Computed values

Ag₆O₈SeSi (No. 141)
functional: r²SCAN
average volume per atom: 14 Å³ per atom